Simulation summary

## MgPr2Ge3 (space group Pnma)
r²SCAN results
shear modulus of elasticity: 43 GPa
tensile modulus: 107 GPa

## Cu2PbSiS4 (space group P3221)
HSE06 results
theoretical VBM–CBM gap: 2.3 eV
experimental value: Cu2PbSiS4 (α, trigonal): band gap = 1.69 eV

## TiZr3Ba4O12 (space group P4/mmm), (001)-oriented surface
r²SCAN results
surface formation energy: 1.1 J/m2

## PdMgTe (space group F-43m), temperature: 300
Boltzmann equation in r2SCAN results
mean fractional phonon linewidth at T = 300 K from r²SCAN Boltzmann transport calculations: 2.17 %
r2SCAN BTE coherent share of κ_lat at 300 K: 2.03 %

## Sc5Si2Se2 (space group Cmce)
r²SCAN results
formation enthalpy: -1.3 eV per atom

## CuHfGeAs (space group P4/nmm), (112)-oriented surface
r²SCAN results
WF: 4.4 eV

## CoNbAs (space group Pnma)
r2SCAN, with independent particles results
extinction coefficient κ of the film at a wavelength of 365 nm: 2.69
refractive index n of the film at 365 nm: 2.83

## Fe5Mn (space group Amm2), (011)-oriented surface
r²SCAN results
surface formation energy: 2.0 J/m2

## Ag3Sc (space group Pmmn)
r²SCAN results
mean imaginary relative permittivity ε″ due to interband transitions in the 800–2500 nm range: 29.0
volume-normalized absorption cross-section of a small spherical particle in water, averaged over λ = 700–1350 nm: 6.3 μm² per μm³
volume-normalized absorption cross-section of a small spherical particle in water, averaged over λ = 400–700 nm: 24.6 μm² per μm³

## TiN
r²SCAN results
mass density: 5.42 g/cm^3
energy relative to competing phases: -67 meV per atom
E_coh per atom: 6.68 eV per atom
DOS at the Fermi level: 0.41 per eV per atom
experimental value: density = 5.29 g/cm³, cohesive energy = 6.6 eV per atom (NaCl type)

## CuCoS4 (space group P21/c), (001) surface
r²SCAN results
WF: 5.1 eV

## GaFe4Mn (space group P3m1)
r²SCAN results
V/N: 12 A^3/atom